gaseous Al2(C7H17N2O)2(Me)4 in the saturated vapor over solid Al2(C7H17N2O)2(Me)4 (C7H17N2O has SMILES CN(C)CC([O-])CN(C)C), molecular crystal, space group P-1, 1 formula unit per primitive cell, hypothetical packing copied from the In analogue, an ordered model of a disordered crystal | rev-vdW-DF2 (remark: this method missed its lab check on differences between like compounds; melting and decomposition are ignored; this method overstates metal-organics' vapor pressures, on average over tenfold; this functional's sublimation energies depend on the pseudopotentials) | vapour-phase mole fraction at the temperature where the vapour pressure reaches 1 Torr 0.86
gaseous AuC10H17N2 in the saturated vapor over solid Au2(C10H17N2)2 (C10H17N2 has SMILES CC1(C)CC2CC(C)(C)[N-]C2=N1), molecular crystal, space group Pbca, 4 formula units per primitive cell | rev-vdW-DF2 (remark: this method missed its lab check on differences between like compounds; melting and decomposition are ignored; this method overstates metal-organics' vapor pressures, on average over tenfold; this functional's sublimation energies depend on the pseudopotentials) | vapour-phase mole fraction at the temperature where the vapour pressure reaches 1 Torr 1.1e-17
gaseous Bi2F10 in the saturated vapor over solid BiF5, chain structure, space group I4/m, 1 formula unit per primitive cell | r2SCAN-D4//rev-vdW-DF2 (remark: the same calculation in rev-vdW-DF2 missed its lab check on differences between like compounds; melting and decomposition are ignored; the crystal's bond lengths may be wrong, to judge by measurements) | vapour-phase mole fraction at the temperature where the vapour pressure reaches 1 Torr 0.93
gaseous BiC4H10 in the saturated vapor over solid Bi2(Et)4, molecular crystal, space group P21/c, 2 formula units per primitive cell | PBE0-D4//rev-vdW-DF2 (remark: the same calculation in rev-vdW-DF2 missed its lab check on differences between like compounds; melting and decomposition are ignored; this method overstates metal-organics' vapor pressures, on average over tenfold) | vapour-phase mole fraction at the temperature where the vapour pressure reaches 1 Torr 1.4e-08
gaseous Cd2(C7H14NS2)4 in the saturated vapor over solid Cd2(C7H14NS2)4 (C7H14NS2 has SMILES CC(C)N(C(=S)[S-])C(C)C), molecular crystal, space group P21/c, 2 formula units per primitive cell | PBE0-D4//rev-vdW-DF2 (remark: the same calculation in rev-vdW-DF2 missed its lab check on differences between like compounds; melting and decomposition are ignored; this method overstates metal-organics' vapor pressures, on average over tenfold) | vapour-phase mole fraction at the temperature where the vapour pressure reaches 1 Torr 7.9e-05
gaseous In2(C8H18As)2(Et)4 in the saturated vapor over solid In2(C8H18As)2(Et)4 (C8H18As has SMILES CC(C)(C)[As-]C(C)(C)C), molecular crystal, space group P2/c, 2 formula units per primitive cell | PBE0-D4//rev-vdW-DF2 (remark: the same calculation in rev-vdW-DF2 missed its lab check on differences between like compounds; melting and decomposition are ignored; this method overstates metal-organics' vapor pressures, on average over tenfold) | vapour-phase mole fraction at the temperature where the vapour pressure reaches 1 Torr 1
gaseous BiBr3 in the saturated vapor over solid BiBr3, layered structure, space group C2/m, 2 formula units per primitive cell | r2SCAN+rVV10//rev-vdW-DF2 (remark: the same calculation in rev-vdW-DF2 missed its lab check on differences between like compounds; melting and decomposition are ignored) | vapour-phase mole fraction at the temperature where the vapour pressure reaches 1 Torr 1
gaseous In2(C4H7O3)2(Me)4 in the saturated vapor over solid In2(C4H7O3)2(Me)4 (C4H7O3 has SMILES COC(=O)C(C)[O-]), molecular crystal, space group P21 | rev-vdW-DF2 (remark: this method missed its lab check on differences between like compounds; melting and decomposition are ignored; this method overstates metal-organics' vapor pressures, on average over tenfold; this functional's sublimation energies depend on the pseudopotentials) | vapour-phase mole fraction at the temperature where the vapour pressure reaches 1 Torr 1